DFT results

Formula  System  Functional  Remark  Gibbs energy change at 25 °C on going from the separated reactants to transition state 1 (Si-O formation accompanied by 2 H transfers) [kJ/mol]
aqueous oxidation of the Si-Si bond of SiH-Si under the dimer of a nine-atom cage cut from Si(100) and capped with H (a cluster model of silicon) by H2O2  3 additional explicit water molecules, 1 M etchant, stepwise oxidation  ωB97M-V/SMD//B3LYP-D4  this method missed its lab check; in ωB97M-V/SMD it lies below a neighboring minimum, so is no barrier from that side  95.6